When the (11-20) surface of V4N2PAs (P-6m2) (7.5 Å film) is calculated with vdW-DF3-opt1 (remark: doubtful: it includes the strain energy of another functional's geometry), the specific surface energy is 2.0 J m-2.

When the (10-11) face of Ir2CuAl4 (R-3m) (10.8-Å-thick slab) is calculated with HISS+SOC (remark: doubtful: it includes the strain energy of another functional's geometry), the specific surface energy is 2.3 J m-2.

When the (110) face of KAg3Te2 (C2/m) (8.6-Å-thick slab) is calculated with PBEsol+D3 (remark: doubtful: it includes the strain energy of another functional's geometry), the specific surface energy is 0.6 J m-2.

We ran r2SCAN+rVV10 on the (100) face of InAlPAs (Pmn21) (6.1-Å-thick slab) (remark: doubtful: it includes the strain energy of another functional's geometry) and found that its specific surface energy is 0.9 J m-2.

We ran GGA-PBEsol on the (100) surface of Au4InSnSb2 (I4/mmm) (8.5 Å film) and found that its specific surface energy is 0.5 J m-2.

We ran HSE on the (101) surface of CsPbCl2Br (P4/mbm) (9.4 Å film) and found that its specific surface energy is 0.1 J m-2.

We ran BEEF-vdW on the (010) face of Sr8RhAu2 (C2/m) (9.6-Å-thick slab) and found that its specific surface energy is 0.4 J m-2.

We ran GGA-PBEsol on the (100) face of CaIr2GaSi (P4/nmm) (4.1-Å-thick slab) and found that its specific surface energy is 1.6 J m-2.